DFT results

HSE06 on r2SCAN geometries gives an O atom (bonded to 2 Ga and 1 Zn; 3.74 Å from the defect) at interstitial H (charge -1; as H on metal; nearest metals Zn at 1.7 Å, Ga at 1.7 Å, Ga at 2.6 Å, Ga at 2.6 Å and Ga at 3.3 Å) in amorphous Ga-Zn-O with Ga:Zn = 5:1 (remark: such values missed their lab check; a learned potential made the glass; usually not the lowest form at this charge) an electric quadrupole coupling constant C_Q of the O-17 nucleus of 5.69 MHz.
HSE06 on r2SCAN geometries predicts that an O atom (bonded to 3 In and 1 Ga; 2.62 Å from the defect) at interstitial H (charge +1; as a hydroxyl; nearest metals Ga at 2.5 Å, In at 2.6 Å, In at 2.9 Å, In at 3.0 Å and In at 3.1 Å) in amorphous In-Ga oxide (In:Ga = 3:1) (remark: such values missed their lab check; a learned potential made the glass) has an electric quadrupole coupling constant C_Q of the O-17 nucleus of -4.66 MHz.
HSE06 on r2SCAN geometries predicts that an O atom (bonded to 2 Ga and 1 Zn; 3.32 Å from the defect) at interstitial H (charge -1; as a hydroxyl; nearest metals Zn at 2.4 Å, Ga at 2.4 Å, Ga at 2.4 Å, Zn at 2.5 Å and Ga at 2.6 Å) in amorphous Ga-Zn oxide (Ga:Zn = 2:1) (remark: such values missed their lab check; a learned potential made the glass; metals trap two of the electrons; includes a lasting rearrangement of the glass) has an electric quadrupole coupling constant C_Q of the O-17 nucleus of 6.04 MHz.
r²SCAN predicts that an O atom (bonded to 1 In and 3 Ga; 3.14 Å from the defect) at an O vacancy (charge +2; the missing O was bonded to 1 In and 2 Ga; nearest metals Ga at 2.6 Å, In at 2.6 Å, Ga at 2.8 Å, Ga at 3.0 Å and Ga at 3.2 Å) in amorphous In-Ga-Zn oxide (In:Ga:Zn = 1:4:1) (remark: such values missed their lab check; a learned potential made the glass; the sign means little, as η is near 1) has an electric quadrupole coupling constant C_Q of the O-17 nucleus of -2.87 MHz and an asymmetry parameter η of the electric field gradient tensor of 0.93.